First-principles data

| crystal | space group | system | observed | theory | remark | result |
|---|---|---|---|---|---|---|
| BaY₂Mg₂C₃ | #1 | - | - | r2SCAN meta-GGA | - | volume 22.1 Å³ per atom |
| Zr₆SnSi₂ | #11 | - | - | r2SCAN meta-GGA | the magnetic order is undecided | net magnetic moment 0.01 μB per atom |
| W₂MoO₇ | #1 | - | - | r2SCAN+U+rVV10 | the magnetic order is undecided | net magnetic moment 0.17 μB per atom |
| NiWO₄ | #18 | - | NiWO4 (wolframite, P2/c): band gap = 2.97 eV | r2SCAN+U | - | theoretical band gap 2.37 eV |
| RuO2 | I4/m | - | RuO2 (P42/mnm): cohesive energy = 5.02 eV per atom (heats of formation); RuO2 (tetragonal, P42/mnm): density = 6970 kg/m³ (298 K) | r2SCAN meta-GGA | - | density 5.60 g/cm³; energy above competing phases 138 meV/atom; cohesive energy 5.05 eV/atom; states at Fermi level 0.45 per eV per atom |
| MnHfF₆(100) slab | #225 | - | - | r2SCAN meta-GGA | - | ionization potential 6.97 eV |
| Hf2TeSe | P-6m2 | (10-12) surface | - | r2SCAN meta-GGA | - | surface energy 1.18 J/m² |
| Zr3Co | Cmcm | - | - | r2SCAN meta-GGA | - | bulk modulus 99 GPa |
| Mg₂Pd₃Ti₂O₁₂ | #2 | - | - | r2SCAN+U, Reuss's bound at 300 K | - | Reuss bulk modulus at 300 K by r2SCAN+U 94.1 GPa |
| Nb3CrMn2Si3 | Amm2 | - | - | r2SCAN meta-GGA | - | volume 14.4 Å³ per atom |
| Ni₄Pd₁₃Sn₃ | #123 | - | - | DFT (PBEsol) | - | bulk modulus 189 GPa |
| Zn₃TeS₂ | #9 | - | - | HSE06 hybrid DFT | - | theoretical least direct gap 2.58 eV |
| HoMnPS | #62 | - | - | r2SCAN+rVV10 | - | formation energy -1.50 eV per atom |
| Co₄Ni₄Pd | #139 | double counting: fixed, bands: r2scan, kelvin: 300 | - | r2SCAN+DMFT at 300 K with a fixed double counting, paramagnetic | - | paramagnet's gap by DMFT 0.0 eV; paramagnet's largest lasting local moment along one axis by DMFT 0.85 μB; largest instantaneous local moment along one axis by DMFT 1.64 μB |
| Li2FeP4O12 | Pc | - | - | r2SCAN+U | - | volume 11.9 Å³ per atom |
| Ba₂Mn₂NiZn₄Ge₃As₂ | #139 | - | - | r2SCAN meta-GGA | - | theoretical band gap 0.00 eV |
| RbKBa₅MgFe₄W₂O₁₉ | #186 | - | - | r2SCAN meta-GGA | - | volume 14.6 Å³ per atom |
| PbBeF₆ | #2 | - | - | r2SCAN meta-GGA | - | net magnetic moment 0.00 μB per atom |
| LiMn₂In(100) slab | #216 | - | - | r2SCAN meta-GGA | - | surface energy 1.28 J/m² |
| Ba₂SbI(0001) slab | #166 | - | - | r2SCAN meta-GGA | - | surface energy 0.27 J/m² |
| AcCo₂Ni₃ | #51 | - | - | r2SCAN meta-GGA | - | theoretical band gap 0.00 eV |
| LiLuHf₃Si₄O₁₆ | #1 | - | - | PBE0 | - | net magnetic moment 0.00 μB per atom |
| SrF₂ | #186 | - | - | HSE06 hybrid DFT | - | theoretical band gap 8.58 eV |
| Ti2Nb7WSe16 | P-6m2 | double counting: fixed, bands: pbesol, kelvin: 600 | - | PBEsol+DMFT at 600 K with a fixed double counting, paramagnetic | - | paramagnet's gap by DMFT 0.0 eV; mass enhancement by DMFT 2.49; electronic heat capacity coefficient γ by DMFT, per formula unit 159.1 mJ/(mol K²); paramagnet's largest lasting local moment along one axis by DMFT 0.88 μB; largest instantaneous local moment along one axis by DMFT 1.69 μB |